Relaxed structures from a DFT study of atomic N adsorbed on Ru(10-15) precovered with 8.9 NH per nm²

They can include metastable forms and reference structures, such as a clean host or a free molecule. Learned potentials proposed many of the starting structures, and made any amorphous part.

A slab (H12N13Ru80), relaxed in rev-vdW-DF2 with the first 40 atoms held:
105
Lattice="12.5651 0 0 -1.1695 10.7792 0 0 0 22.5" pbc="T T F"
Ru 6.883 0.747 6
Ru 6.591 3.442 6
Ru 6.299 6.136 6
Ru 6.006 8.831 6
Ru 0.308 0.034 6.134
Ru 0.016 2.728 6.134
Ru -0.276 5.423 6.134
Ru -0.569 8.118 6.134
Ru 4.544 1.856 6.804
Ru 4.252 4.551 6.804
Ru 3.96 7.246 6.804
Ru 3.667 9.941 6.804
Ru 10.535 1.143 6.937
Ru 10.242 3.838 6.937
Ru 9.95 6.533 6.937
Ru 9.657 9.227 6.937
Ru 2.498 0.271 7.607
Ru 2.205 2.966 7.607
Ru 1.913 5.661 7.607
Ru 1.621 8.355 7.607
Ru 8.196 2.252 7.741
Ru 7.903 4.947 7.741
Ru 7.611 7.642 7.741
Ru 7.318 10.337 7.741
Ru 0.159 1.381 8.411
Ru -0.134 4.075 8.411
Ru -0.426 6.77 8.411
Ru -0.718 9.465 8.411
Ru 6.149 0.667 8.544
Ru 5.857 3.362 8.544
Ru 5.564 6.057 8.544
Ru 5.272 8.752 8.544
Ru 10.385 2.49 9.214
Ru 10.092 5.185 9.214
Ru 9.8 7.88 9.214
Ru 9.508 10.574 9.214
Ru 3.81 1.777 9.348
Ru 3.518 4.471 9.348
Ru 3.225 7.166 9.348
Ru 2.933 9.861 9.348
Ru 8.343 0.905 9.999
Ru 8.07 3.603 10.003
Ru 7.76 6.294 9.992
Ru 7.485 8.99 10.007
Ru 1.76 0.199 10.12
Ru 1.483 2.878 10.107
Ru 1.175 5.588 10.103
Ru 0.884 8.27 10.117
Ru 5.979 2.004 10.789
Ru 5.686 4.715 10.771
Ru 5.384 7.406 10.791
Ru 5.111 10.106 10.784
Ru 12.009 1.302 10.926
Ru 11.688 3.993 10.922
Ru 11.42 6.696 10.926
Ru 11.075 9.38 10.912
Ru 3.916 0.416 11.633
Ru 3.642 3.118 11.641
Ru 3.299 5.815 11.579
Ru 3.079 8.503 11.64
Ru 9.688 2.435 11.878
Ru 9.392 5.097 11.884
Ru 9.093 7.812 11.88
Ru 8.812 10.495 11.875
Ru 1.687 1.565 12.332
Ru 1.103 6.906 12.332
Ru 1.394 4.242 12.358
Ru 7.557 0.828 12.478
Ru 7.154 3.524 12.508
Ru 6.96 6.213 12.467
Ru 6.569 8.9 12.518
Ru 0.8 9.622 12.474
N 2.642 9.806 13.12
N 9.327 1.018 13.267
Ru 11.956 2.71 13.277
Ru 5.027 4.626 13.342
Ru 11.677 5.302 13.273
N 8.724 6.399 13.274
Ru 11.356 8.087 13.276
Ru 11.08 10.702 13.273
Ru 5.384 1.984 13.401
N 10.12 3.826 13.371
Ru 4.777 7.326 13.375
N 9.531 9.215 13.362
Ru 4.501 10.039 13.51
N 0.672 1.439 14.048
N 0.082 6.82 14.051
H 9.736 1.07 14.213
H 9.576 3.765 14.241
N 0.484 4.14 14.168
H 9.128 6.439 14.222
H 8.997 9.159 14.237
N -0.2 9.516 14.236
N 6.305 3.467 14.378
N 5.775 8.778 14.401
N 4.715 5.948 14.732
N 5.52 0.707 14.836
H 1.151 1.486 14.954
H 0.565 6.869 14.954
H 0.897 4.19 15.107
H 0.245 9.561 15.161
H 6.635 3.513 15.349
H 6.162 8.779 15.352
H 6.162 0.807 15.634
H 5.278 5.979 15.595

A slab (H12N13Ru80), relaxed in rev-vdW-DF2 with the first 40 atoms held:
105
Lattice="12.5651 0 0 -1.1695 10.7792 0 0 0 22.5" pbc="T T F"
Ru 6.883 0.747 6
Ru 6.591 3.442 6
Ru 6.299 6.136 6
Ru 6.006 8.831 6
Ru 0.308 0.034 6.134
Ru 0.016 2.728 6.134
Ru -0.276 5.423 6.134
Ru -0.569 8.118 6.134
Ru 4.544 1.856 6.804
Ru 4.252 4.551 6.804
Ru 3.96 7.246 6.804
Ru 3.667 9.941 6.804
Ru 10.535 1.143 6.937
Ru 10.242 3.838 6.937
Ru 9.95 6.533 6.937
Ru 9.657 9.227 6.937
Ru 2.498 0.271 7.607
Ru 2.205 2.966 7.607
Ru 1.913 5.661 7.607
Ru 1.621 8.355 7.607
Ru 8.196 2.252 7.741
Ru 7.903 4.947 7.741
Ru 7.611 7.642 7.741
Ru 7.318 10.337 7.741
Ru 0.159 1.381 8.411
Ru -0.134 4.075 8.411
Ru -0.426 6.77 8.411
Ru -0.718 9.465 8.411
Ru 6.149 0.667 8.544
Ru 5.857 3.362 8.544
Ru 5.564 6.057 8.544
Ru 5.272 8.752 8.544
Ru 10.385 2.49 9.214
Ru 10.092 5.185 9.214
Ru 9.8 7.88 9.214
Ru 9.508 10.574 9.214
Ru 3.81 1.777 9.348
Ru 3.518 4.471 9.348
Ru 3.225 7.166 9.348
Ru 2.933 9.861 9.348
Ru 8.317 0.9 10.013
Ru 8.043 3.599 10.03
Ru 7.75 6.289 10
Ru 7.464 8.999 10.024
Ru 1.798 0.201 10.108
Ru 1.514 2.887 10.109
Ru 1.211 5.587 10.114
Ru 0.921 8.279 10.11
Ru 6.019 2.017 10.792
Ru 5.689 4.686 10.794
Ru 5.432 7.405 10.82
Ru 5.104 10.11 10.788
Ru 11.98 1.298 10.884
Ru 11.66 3.996 10.915
Ru 11.354 6.684 10.914
Ru 11.067 9.379 10.917
Ru 3.86 0.415 11.705
Ru 9.69 2.441 11.745
Ru 3.57 3.123 11.712
Ru 9.395 5.083 11.689
Ru 3.286 5.781 11.707
Ru 2.983 8.53 11.705
Ru 8.837 10.51 11.733
Ru 9.054 7.805 11.796
Ru 1.514 1.529 12.34
Ru 1.226 4.207 12.322
Ru 0.964 6.92 12.349
Ru 0.634 9.629 12.317
Ru 7.657 0.815 12.578
Ru 7.407 3.554 12.592
Ru 7.122 6.271 12.578
Ru 6.832 8.863 12.588
Ru 11.539 5.312 13.182
Ru 11.261 8.069 13.189
N 10.324 1.128 13.26
Ru 11.864 2.626 13.287
Ru 4.66 7.324 13.291
Ru 10.985 10.756 13.29
Ru 5.318 1.943 13.411
Ru 5.038 4.658 13.418
Ru 4.441 10.009 13.406
N 8.11 7.69 13.577
N 4.089 0.445 13.721
N 3.805 3.15 13.733
N 3.488 5.816 13.737
N 3.185 8.539 13.735
N 7.215 2.154 13.995
N 6.927 4.902 14.007
N -0.071 6.801 13.975
N 6.329 10.167 14.005
H 9.77 1.066 14.123
N 0.288 4.132 14.116
N -0.277 9.508 14.12
N 0.632 1.434 14.209
H 3.293 0.359 14.366
H 3.007 3.071 14.375
H 2.699 5.741 14.391
H 2.4 8.438 14.39
H 8.454 7.721 14.544
H 7.551 2.193 14.965
H 7.315 4.942 14.955
H 6.682 10.219 14.967
H 0.604 4.191 15.092
H 0.039 9.526 15.098
H 0.941 1.471 15.189

A slab (H12N13Ru80), relaxed in rev-vdW-DF2 with the first 40 atoms held:
105
Lattice="12.5651 0 0 -1.1695 10.7792 0 0 0 22.5" pbc="T T F"
Ru 6.883 0.747 6
Ru 6.591 3.442 6
Ru 6.299 6.136 6
Ru 6.006 8.831 6
Ru 0.308 0.034 6.134
Ru 0.016 2.728 6.134
Ru -0.276 5.423 6.134
Ru -0.569 8.118 6.134
Ru 4.544 1.856 6.804
Ru 4.252 4.551 6.804
Ru 3.96 7.246 6.804
Ru 3.667 9.941 6.804
Ru 10.535 1.143 6.937
Ru 10.242 3.838 6.937
Ru 9.95 6.533 6.937
Ru 9.657 9.227 6.937
Ru 2.498 0.271 7.607
Ru 2.205 2.966 7.607
Ru 1.913 5.661 7.607
Ru 1.621 8.355 7.607
Ru 8.196 2.252 7.741
Ru 7.903 4.947 7.741
Ru 7.611 7.642 7.741
Ru 7.318 10.337 7.741
Ru 0.159 1.381 8.411
Ru -0.134 4.075 8.411
Ru -0.426 6.77 8.411
Ru -0.718 9.465 8.411
Ru 6.149 0.667 8.544
Ru 5.857 3.362 8.544
Ru 5.564 6.057 8.544
Ru 5.272 8.752 8.544
Ru 10.385 2.49 9.214
Ru 10.092 5.185 9.214
Ru 9.8 7.88 9.214
Ru 9.508 10.574 9.214
Ru 3.81 1.777 9.348
Ru 3.518 4.471 9.348
Ru 3.225 7.166 9.348
Ru 2.933 9.861 9.348
Ru 8.345 0.908 9.994
Ru 8.069 3.598 10.005
Ru 7.76 6.292 9.991
Ru 7.481 8.991 10.003
Ru 1.751 0.192 10.138
Ru 1.476 2.879 10.118
Ru 1.171 5.59 10.126
Ru 0.869 8.266 10.107
Ru 5.981 2.005 10.777
Ru 5.684 4.712 10.78
Ru 5.39 7.398 10.78
Ru 5.099 10.103 10.781
Ru 12.01 1.308 10.92
Ru 11.695 3.992 10.922
Ru 11.412 6.687 10.922
Ru 11.103 9.387 10.932
Ru 3.9 0.434 11.571
Ru 3.635 3.127 11.64
Ru 3.324 5.782 11.57
Ru 3.124 8.526 11.64
Ru 9.683 2.435 11.881
Ru 9.375 5.089 11.876
Ru 9.074 7.814 11.872
Ru 8.8 10.492 11.87
Ru 1.711 1.535 12.343
Ru 1.401 4.265 12.366
Ru 1.087 6.928 12.412
Ru 7.55 0.821 12.471
Ru 7.139 3.499 12.523
Ru 6.959 6.208 12.467
Ru 6.575 8.896 12.512
Ru 0.798 9.651 12.49
Ru 11.648 5.309 13.229
Ru 11.311 8.075 13.248
N 9.318 1.018 13.264
Ru 5.304 1.967 13.344
Ru 11.961 2.718 13.273
N 8.724 6.399 13.264
N 2.096 8.396 13.332
Ru 11.053 10.719 13.264
N 10.111 3.822 13.376
Ru 5.029 4.612 13.352
Ru 4.803 7.317 13.355
N 9.507 9.221 13.372
Ru 4.504 10.057 13.356
N 0.665 1.438 14.05
N -0.049 6.808 14.035
N 0.492 4.167 14.144
H 9.727 1.064 14.21
H 9.567 3.756 14.245
H 9.119 6.442 14.215
H 8.967 9.174 14.245
N -0.234 9.535 14.222
H 2.351 8.387 14.327
N 6.268 3.399 14.382
N 5.703 8.8 14.387
N 5.296 0.595 14.727
N 4.736 5.951 14.728
H 1.151 1.468 14.953
H 0.904 4.293 15.076
H 0.179 9.537 15.163
H 6.065 8.836 15.347
H 6.6 3.429 15.353
H 5.841 0.692 15.595
H 5.284 5.982 15.6

A slab (H12N13Ru80), relaxed in rev-vdW-DF2 with the first 40 atoms held:
105
Lattice="12.5651 0 0 -1.1695 10.7792 0 0 0 22.5" pbc="T T F"
Ru 6.883 0.747 6
Ru 6.591 3.442 6
Ru 6.299 6.136 6
Ru 6.006 8.831 6
Ru 0.308 0.034 6.134
Ru 0.016 2.728 6.134
Ru -0.276 5.423 6.134
Ru -0.569 8.118 6.134
Ru 4.544 1.856 6.804
Ru 4.252 4.551 6.804
Ru 3.96 7.246 6.804
Ru 3.667 9.941 6.804
Ru 10.535 1.143 6.937
Ru 10.242 3.838 6.937
Ru 9.95 6.533 6.937
Ru 9.657 9.227 6.937
Ru 2.498 0.271 7.607
Ru 2.205 2.966 7.607
Ru 1.913 5.661 7.607
Ru 1.621 8.355 7.607
Ru 8.196 2.252 7.741
Ru 7.903 4.947 7.741
Ru 7.611 7.642 7.741
Ru 7.318 10.337 7.741
Ru 0.159 1.381 8.411
Ru -0.134 4.075 8.411
Ru -0.426 6.77 8.411
Ru -0.718 9.465 8.411
Ru 6.149 0.667 8.544
Ru 5.857 3.362 8.544
Ru 5.564 6.057 8.544
Ru 5.272 8.752 8.544
Ru 10.385 2.49 9.214
Ru 10.092 5.185 9.214
Ru 9.8 7.88 9.214
Ru 9.508 10.574 9.214
Ru 3.81 1.777 9.348
Ru 3.518 4.471 9.348
Ru 3.225 7.166 9.348
Ru 2.933 9.861 9.348
Ru 8.35 0.908 10.007
Ru 8.074 3.6 10.028
Ru 7.753 6.293 9.985
Ru 7.489 8.993 10.005
Ru 1.764 0.198 10.111
Ru 1.491 2.869 10.1
Ru 1.177 5.598 10.102
Ru 0.884 8.265 10.125
Ru 5.99 1.985 10.802
Ru 5.675 4.719 10.782
Ru 5.382 7.4 10.781
Ru 5.115 10.116 10.785
Ru 12.016 1.3 10.918
Ru 11.668 3.993 10.925
Ru 11.427 6.694 10.921
Ru 11.084 9.375 10.913
Ru 3.92 0.4 11.641
Ru 3.287 5.827 11.58
Ru 3.062 8.514 11.643
Ru 3.608 3.114 11.672
Ru 9.653 2.449 11.817
Ru 9.361 5.084 11.85
Ru 8.833 10.473 11.841
Ru 9.105 7.827 11.873
Ru 1.627 1.562 12.334
Ru 1.295 4.236 12.278
Ru 1.109 6.885 12.346
Ru 6.969 6.222 12.442
Ru 7.196 3.566 12.497
Ru 6.588 8.855 12.507
Ru 0.816 9.623 12.504
Ru 7.502 0.798 12.601
N 9.344 1.021 13.183
Ru 11.9 2.719 13.193
Ru 11.626 5.274 13.197
N 2.645 9.81 13.183
N 8.731 6.394 13.255
Ru 11.381 8.081 13.281
Ru 11.098 10.697 13.282
N 10.183 3.832 13.414
Ru 5.012 4.611 13.36
Ru 4.772 7.295 13.361
N 9.548 9.214 13.357
Ru 5.392 2.041 13.479
Ru 4.5 10.012 13.526
N 3.678 3.088 13.72
H 9.707 1.095 14.144
N 0.619 1.519 14.077
N 0.078 6.714 14.056
H 9.573 3.771 14.237
H 9.136 6.416 14.202
H 9.001 9.15 14.225
N -0.184 9.511 14.26
N 6.572 0.759 14.409
H 2.896 3.081 14.382
N 6.402 3.547 14.389
N 5.768 8.717 14.383
N 4.699 5.987 14.747
H 1.073 1.529 14.997
H 0.573 6.776 14.951
H 0.276 9.558 15.179
H 7.016 0.85 15.33
H 6.146 8.732 15.337
H 6.675 3.609 15.377
H 5.278 6.01 15.599

A slab (H12N13Ru80), relaxed in rev-vdW-DF2 with the first 40 atoms held:
105
Lattice="12.5651 0 0 -1.1695 10.7792 0 0 0 22.5" pbc="T T F"
Ru 6.883 0.747 6
Ru 6.591 3.442 6
Ru 6.299 6.136 6
Ru 6.006 8.831 6
Ru 0.308 0.034 6.134
Ru 0.016 2.728 6.134
Ru -0.276 5.423 6.134
Ru -0.569 8.118 6.134
Ru 4.544 1.856 6.804
Ru 4.252 4.551 6.804
Ru 3.96 7.246 6.804
Ru 3.667 9.941 6.804
Ru 10.535 1.143 6.937
Ru 10.242 3.838 6.937
Ru 9.95 6.533 6.937
Ru 9.657 9.227 6.937
Ru 2.498 0.271 7.607
Ru 2.205 2.966 7.607
Ru 1.913 5.661 7.607
Ru 1.621 8.355 7.607
Ru 8.196 2.252 7.741
Ru 7.903 4.947 7.741
Ru 7.611 7.642 7.741
Ru 7.318 10.337 7.741
Ru 0.159 1.381 8.411
Ru -0.134 4.075 8.411
Ru -0.426 6.77 8.411
Ru -0.718 9.465 8.411
Ru 6.149 0.667 8.544
Ru 5.857 3.362 8.544
Ru 5.564 6.057 8.544
Ru 5.272 8.752 8.544
Ru 10.385 2.49 9.214
Ru 10.092 5.185 9.214
Ru 9.8 7.88 9.214
Ru 9.508 10.574 9.214
Ru 3.81 1.777 9.348
Ru 3.518 4.471 9.348
Ru 3.225 7.166 9.348
Ru 2.933 9.861 9.348
Ru 8.345 0.91 9.986
Ru 8.072 3.604 9.992
Ru 7.76 6.291 10.001
Ru 7.488 8.988 9.988
Ru 1.754 0.191 10.137
Ru 1.488 2.875 10.115
Ru 1.191 5.596 10.126
Ru 0.875 8.269 10.101
Ru 5.978 2.005 10.775
Ru 5.684 4.713 10.782
Ru 5.394 7.402 10.781
Ru 5.096 10.105 10.777
Ru 12.002 1.304 10.918
Ru 11.686 3.989 10.91
Ru 11.404 6.694 10.931
Ru 11.097 9.388 10.927
Ru 3.905 0.437 11.575
Ru 3.619 3.098 11.63
Ru 3.302 5.794 11.627
Ru 3.103 8.538 11.642
Ru 9.686 2.434 11.874
Ru 9.38 5.093 11.876
Ru 9.08 7.804 11.872
Ru 8.807 10.494 11.86
Ru 1.699 1.536 12.344
Ru 1.318 4.235 12.341
Ru 1.04 6.926 12.391
Ru 7.565 0.825 12.453
Ru 7.173 3.494 12.498
Ru 6.956 6.207 12.493
Ru 6.625 8.928 12.465
Ru 0.773 9.662 12.491
N 9.326 1.017 13.259
Ru 5.318 1.962 13.338
Ru 11.947 2.706 13.276
Ru 11.641 5.288 13.264
N 8.725 6.394 13.272
Ru 11.292 8.098 13.294
N 2.056 8.388 13.311
Ru 4.533 10.032 13.348
Ru 11.042 10.725 13.268
N 10.096 3.818 13.377
Ru 4.986 4.515 13.371
Ru 4.792 7.394 13.396
N 9.495 9.222 13.365
N 3.712 5.875 13.618
N 0.659 1.437 14.056
N -0.044 6.809 14.104
H 9.733 1.059 14.206
H 9.54 3.746 14.237
N 0.454 4.144 14.177
H 9.135 6.437 14.218
H 8.946 9.179 14.232
N -0.263 9.547 14.248
N 6.321 3.406 14.348
H 2.354 8.399 14.296
N 5.813 8.81 14.348
N 5.354 0.584 14.708
H 1.125 1.465 14.969
H 0.437 6.867 15.009
H 0.851 4.198 15.123
H 0.139 9.606 15.192
H 6.664 3.467 15.313
H 6.195 8.837 15.299
H 5.915 0.684 15.566

A slab (H12N12Ru80), relaxed in rev-vdW-DF2 with the first 40 atoms held:
104
Lattice="12.5651 0 0 -1.1695 10.7792 0 0 0 22.5" pbc="T T F"
Ru 6.883 0.747 6
Ru 6.591 3.442 6
Ru 6.299 6.136 6
Ru 6.006 8.831 6
Ru 0.308 0.034 6.134
Ru 0.016 2.728 6.134
Ru -0.276 5.423 6.134
Ru -0.569 8.118 6.134
Ru 4.544 1.856 6.804
Ru 4.252 4.551 6.804
Ru 3.96 7.246 6.804
Ru 3.667 9.941 6.804
Ru 10.535 1.143 6.937
Ru 10.242 3.838 6.937
Ru 9.95 6.533 6.937
Ru 9.657 9.227 6.937
Ru 2.498 0.271 7.607
Ru 2.205 2.966 7.607
Ru 1.913 5.661 7.607
Ru 1.621 8.355 7.607
Ru 8.196 2.252 7.741
Ru 7.903 4.947 7.741
Ru 7.611 7.642 7.741
Ru 7.318 10.337 7.741
Ru 0.159 1.381 8.411
Ru -0.134 4.075 8.411
Ru -0.426 6.77 8.411
Ru -0.718 9.465 8.411
Ru 6.149 0.667 8.544
Ru 5.857 3.362 8.544
Ru 5.564 6.057 8.544
Ru 5.272 8.752 8.544
Ru 10.385 2.49 9.214
Ru 10.092 5.185 9.214
Ru 9.8 7.88 9.214
Ru 9.508 10.574 9.214
Ru 3.81 1.777 9.348
Ru 3.518 4.471 9.348
Ru 3.225 7.166 9.348
Ru 2.933 9.861 9.348
Ru 8.316 0.9 10.01
Ru 8.039 3.595 10.03
Ru 7.759 6.287 10.022
Ru 7.462 9.001 10.024
Ru 1.795 0.193 10.12
Ru 1.51 2.896 10.121
Ru 1.209 5.582 10.106
Ru 0.919 8.284 10.103
Ru 6.011 2.017 10.794
Ru 5.69 4.688 10.796
Ru 5.436 7.405 10.823
Ru 5.104 10.109 10.789
Ru 11.982 1.298 10.888
Ru 11.66 3.993 10.906
Ru 11.364 6.683 10.899
Ru 11.067 9.38 10.907
Ru 3.856 0.419 11.709
Ru 9.69 2.436 11.746
Ru 3.566 3.121 11.715
Ru 9.398 5.079 11.692
Ru 3.288 5.782 11.693
Ru 2.985 8.529 11.691
Ru 8.836 10.514 11.734
Ru 9.052 7.804 11.793
Ru 1.195 4.254 12.336
Ru 0.936 6.921 12.279
Ru 0.616 9.581 12.331
Ru 1.514 1.531 12.351
Ru 7.655 0.815 12.578
Ru 7.405 3.554 12.592
Ru 7.126 6.275 12.582
Ru 6.831 8.864 12.59
Ru 11.525 5.425 13.146
Ru 11.272 7.962 13.143
N 10.331 1.129 13.263
Ru 11.872 2.628 13.285
Ru 4.653 7.324 13.293
Ru 10.997 10.754 13.287
Ru 5.31 1.944 13.418
Ru 5.032 4.659 13.416
Ru 4.433 10.007 13.402
N 8.113 7.693 13.581
N 4.081 0.445 13.725
N 3.796 3.151 13.734
N 3.475 5.818 13.723
N 3.172 8.536 13.722
N 7.209 2.153 13.995
N 6.922 4.902 14.004
N 6.321 10.169 14.004
H 9.777 1.065 14.127
N 0.213 4.22 14.123
N -0.324 9.402 14.128
N 0.641 1.435 14.222
H 3.285 0.361 14.368
H 2.999 3.071 14.379
H 2.69 5.724 14.382
H 2.388 8.454 14.383
H 8.463 7.72 14.546
H 7.544 2.191 14.966
H 7.306 4.94 14.955
H 6.671 10.223 14.968
H 0.543 4.232 15.096
H -0.004 9.467 15.102
H 0.968 1.472 15.198
